{"formula": "amorphous In-Ga-Zn oxide (In:Ga:Zn = 2:3:1)", "case": "O atom (bonded to 2 In and 1 Ga; 1.80 Å from the defect) at interstitial H (charge +1; as a hydroxyl; nearest metals Ga at 2.5 Å, In at 2.7 Å, In at 2.9 Å, Zn at 3.1 Å and Ga at 3.1 Å)", "xc": "r²SCAN", "remark": "such values missed their lab check; a learned potential made the glass; the sign means little, as η is near 1", "¹⁷O quadrupole coupling constant (C_Q) [MHz]": 3.90, "asymmetry parameter of the nuclear quadrupole interaction": 0.98}
{"formula": "4H-SiC", "sg": "P63mc", "case": "interstitial Pt, 4H polytype, charge -2, atom: C with 3 Si at 1.80 to 1.86 Å and 1 Pt at 2.04 Å, 2.0 Å from the defect", "xc": "r2SCAN ΔSCF", "remark": "such values missed their lab check", "C 1s XPS chemical shift vs. the equivalent site in the defect-free crystal [eV]": -1.54, "C 1s core-level binding energy shift relative to the average over C sites in the perfect crystal [eV]": -1.57, "initial-state term of ΔEB(C 1s) (defective minus perfect crystal, same site) [eV]": -1.16, "final-state relaxation contribution to the C 1s BE shift from the perfect-lattice value at the same site [eV]": -0.38}
{"formula": "a-Ga2O3", "case": "O atom (bonded to 3 Ga; 2.62 Å from the defect) at an O vacancy holding one H (charge -1; as H on metal; the missing O was bonded to 3 Ga; nearest metals Ga at 1.5 Å, Ga at 1.7 Å, Ga at 2.0 Å, Ga at 3.1 Å and Ga at 3.3 Å)", "xc": "HSE06 on r2SCAN geometries", "remark": "such values missed their lab check; a learned potential made the glass; metals trap two of the electrons", "¹⁷O quadrupole coupling constant (C_Q) [MHz]": 6.63}
{"formula": "gas-phase proton-transfer reaction Ga(CH3)(OH)2 + H2O → Ga(OH)3 + CH4", "xc": "CCSD(T)//ωB97X-D3(BJ)", "remark": "the same calculation in ωB97M-V missed its lab check on activation energies; its basis overbinds saddles with such heavy atoms, so the barrier is probably too low", "enthalpic barrier at 298 K from infinitely separated reactants along the singlet reaction path [kJ/mol]": 73.2}
{"formula": "the reaction SiHBr2* → SiBr2* + H* on Sc/Si-terminated ScSi(010) (axes c < a < b)", "xc": "rev-vdW-DF2", "remark": "this method missed its lab check; an adsorbate has partly split; only an estimate, as no saddle converged", "forward barrier Ea,fwd, referenced to the adsorbed reactant [eV]": 0.23}
{"formula": "TaN", "sg": "P-62m", "case": "substitutional ruthenium on the nitrogen site (RuN)", "xc": "RPBE on r2SCAN geometries", "remark": "not checked against measurements; may not be converged with the cell's size", "solution energy of Ru relative to bulk Ru and N2 [eV]": 6.92}
{"formula": "Ir-site S at the commensurate IrAl(110)/TaN(0001) heterointerface, with TaN in the WC structure type and Ta-terminated", "case": "substitution at the most compressed Ir site, coverage one solute per 1.14 nm², 9 and 16 surface cells matched, relative rotation 5.9°, TaN strained -0.4% and -4.2%", "xc": "r²SCAN", "remark": "not checked against measurements; an idealized interface, with no sites tried inside the TaN", "solute binding energy relative to a substitutional site in bulk IrAl, negative if bound [eV]": 0.35}
{"formula": "wurtzite ZnO", "sg": "P63mc", "case": "substitutional rhenium on the zinc site (ReZn), lowest-energy structure taken separately for each charge", "xc": "HSE06", "remark": "not checked against measurements", "P_min (q = +2, EF at VBM), lowest principal value of the elastic dipole tensor Pij (P > 0 for expansion) [eV]": 6.6, "elastic dipole tensor, middle principal component, q = +2, EF at VBM, positive if the defect expands the lattice [eV]": 10.0, "P_max(q = +2, EF = E_VBM), largest eigenvalue of the elastic dipole tensor (positive = expansion) [eV]": 16.8}